{"compound": "bixbyite In2O3", "space_group": "Ia-3", "system": "Fe on In's site, charge +1, spin 2, on the In site with 6 O at a mean 2.19 Å, about C2 symmetry, nucleus: In with 6 O at 2.12 to 2.39 Å, 3.85 Å from the atom with the most spin, mean of 2 alike", "method": "DD-PBE0 on HSE06 geometries", "remark": "the isotropic part lacks core polarization", "isotropic ¹¹⁵In hyperfine coupling a [MHz]": 6.23, "axial ¹¹⁵In hyperfine coupling b (A∥ = a + 2b) [MHz]": 0.68}